Computed values

formula, symmetry, case, method, remark, result
TaNb2CN2, "C2, monoclinic", +1.2% biaxial strain in the (100) plane, DFT (LDA), -, maximum first-shell N–neighbour separation r_max 2.251 Å; out-of-plane strain normal to (100) -0.783 %
Sc3In2N5, "Immm, orthorhombic", at 10 GPa, DFT (LDA), -, maximum first-shell N–neighbour separation r_max 2.268 Å; volume strain ε_V -4.214 %
HfWN2, "P-6m2, hexagonal", at 2 GPa, DFT (r2SCAN), doubtful, maximum first-shell N–neighbour separation r_max 2.580 Å
In2Ga3AlN6, "Cm, monoclinic", +1.2% biaxial strain in the (100) plane, DFT-PBE, -, maximum first-shell N–neighbour separation r_max 2.202 Å; out-of-plane strain normal to (100) -0.934 %
GeSi2N4, "Pm, monoclinic", at 5 GPa, DFT-PBEsol, -, maximum first-shell N–neighbour separation r_max 1.835 Å; volume strain ε_V -2.137 %
La2WMoN6, "Pmm2, orthorhombic", +1.2% uniaxial strain along [010], DFT-PBE, -, maximum first-shell N–neighbour separation r_max 2.027 Å; mean transverse normal strain -0.798 %
HfMoN2, Pnnm, -, DFT-PBEsol, -, maximum first-shell N–neighbour separation r_max 2.228 Å
Sc3In2AlN6, C2/m, -1.6% biaxial strain in the (001) plane, DFT-PBEsol, -, maximum first-shell N–neighbour separation r_max 2.341 Å; out-of-plane strain normal to (001) 1.186 %
GeSi5N8, "Pm, monoclinic", -2.4% biaxial strain in the (010) plane, DFT (LDA), -, maximum first-shell N–neighbour separation r_max 1.800 Å; out-of-plane strain normal to (010) 1.202 %
HfTiN, "Cmmm, orthorhombic", -, DFT-PBE, -, maximum first-shell N–neighbour separation r_max 2.226 Å
Al3B5N8, "Pmm2, orthorhombic", at 1.5 GPa, rev-vdW-DF2, -, maximum first-shell N–neighbour separation r_max 1.714 Å; volume strain ε_V -3.774 %
YScAl2N4, P2/m, -1.5% biaxial strain in the (001) plane, DFT (LDA), -, maximum first-shell N–neighbour separation r_max 2.268 Å; out-of-plane strain normal to (001) 0.659 %
CeNO4, "Cmcm, orthorhombic", +1.5% uniaxial strain along [100], DFT-PBE, -, maximum first-shell N–neighbour separation r_max 1.296 Å; mean transverse normal strain -0.336 %
TaNbCN, "Pmm2, orthorhombic", -, DFT-PBE, -, maximum first-shell N–neighbour separation r_max 2.270 Å
NbMo3N4, "P2/m, monoclinic", -1.5% uniaxial strain along [001], DFT (r2SCAN), -, maximum first-shell N–neighbour separation r_max 2.192 Å; mean transverse normal strain 0.415 %
YSc4InN6, "Cm, monoclinic", -1% biaxial strain in the (100) plane, DFT (r2SCAN), -, maximum first-shell N–neighbour separation r_max 2.438 Å; out-of-plane strain normal to (100) 0.717 %
GaAl2N3, "Immm, orthorhombic", +1.6% uniaxial strain along [100], DFT-PBEsol, -, maximum first-shell N–neighbour separation r_max 2.109 Å; mean transverse normal strain -0.271 %
In6AlBN2P6, Imm2, +1.5% uniaxial strain along [010], DFT-PBE, -, maximum first-shell N–neighbour separation r_max 2.255 Å; mean transverse normal strain -0.419 %
InAl3N4, "Cm, monoclinic", -0.5% uniaxial strain along [001], DFT-PBEsol, -, maximum first-shell N–neighbour separation r_max 2.119 Å; mean transverse normal strain 0.133 %
Sc2InN3, Immm, +2.4% biaxial strain in the (001) plane, DFT-PBEsol, -, maximum first-shell N–neighbour separation r_max 2.340 Å; out-of-plane strain normal to (001) -1.247 %
Sc5InN6, P2/m, +2.4% biaxial strain in the (001) plane, DFT-PBEsol, -, maximum first-shell N–neighbour separation r_max 2.354 Å; out-of-plane strain normal to (001) -1.148 %
Ge2HfN4, "Pm, monoclinic", +4.5% biaxial strain in the (010) plane, DFT-PBEsol, -, maximum first-shell N–neighbour separation r_max 2.159 Å; out-of-plane strain normal to (010) -2.043 %
AlB3N3P, "Pmm2, orthorhombic", at 3 GPa, PBE+D3(BJ), -, maximum first-shell N–neighbour separation r_max 1.560 Å; volume strain ε_V -7.065 %
Hf2Zr5N7, "C2/m, monoclinic", -2.4% biaxial strain in the (010) plane, DFT-PBEsol, -, maximum first-shell N–neighbour separation r_max 2.289 Å; out-of-plane strain normal to (010) 1.789 %
TaNbN2, "Pmm2, orthorhombic", at 3 GPa, DFT-PBEsol, -, maximum first-shell N–neighbour separation r_max 2.227 Å; volume strain ε_V -0.843 %
BN, Fmm2, +2.4% biaxial strain in the (010) plane, rev-vdW-DF2, -, maximum first-shell N–neighbour separation r_max 1.484 Å; out-of-plane strain normal to (010) 0.156 %
baddeleyite-type TaNO, -, +1.6% biaxial strain in the (010) plane, DFT (LDA), -, maximum first-shell N–neighbour separation r_max 2.153 Å; out-of-plane strain normal to (010) -1.125 %
WMoN2, "Pmm2, orthorhombic", +2% uniaxial strain along [100], DFT (r2SCAN), -, maximum first-shell N–neighbour separation r_max 2.224 Å; mean transverse normal strain -0.456 %
YIn3N4, "Cmmm, orthorhombic", +0.75% biaxial strain in the (100) plane, DFT-PBE, -, maximum first-shell N–neighbour separation r_max 2.428 Å; out-of-plane strain normal to (100) -0.489 %
AlP2N3, C2/m, +1% biaxial strain in the (001) plane, rev-vdW-DF2, -, maximum first-shell N–neighbour separation r_max 1.886 Å; out-of-plane strain normal to (001) -1.146 %
Ge3Si3N8, "C2, monoclinic", +2.25% biaxial strain in the (010) plane, DFT-PBE, -, maximum first-shell N–neighbour separation r_max 1.908 Å; out-of-plane strain normal to (010) -2.343 %
HfZrN, Cmmm, -2% uniaxial strain along [010], DFT (r2SCAN), -, maximum first-shell N–neighbour separation r_max 2.259 Å; mean transverse normal strain 0.459 %